Calculated properties

MACE-MPA-0 (machine-learned potential) predicts that Ti4CoPt (space group P4/mmm) has an arithmetic mean of the Voigt and Reuss shear moduli of 49.68 GPa, an E_Hill of 136.1 GPa, a C11 of 234.2 GPa, a C12 of 128.6 GPa, a C13 of 152.6 GPa and a C33 of 225.2 GPa. DFT-r2SCAN gives tetragonal Nb₈Au (space group I4/mmm, tetragonal) a C33 of 259.5 GPa, a C44 of 46.03 GPa, a Poisson's ratio (Hill) of 0.380, a longitudinal wave speed cL in a polycrystal of 5.034 km/s, a vt (polycrystal) of 2.217 km/s and a θD from elastic constants of 284.8 K.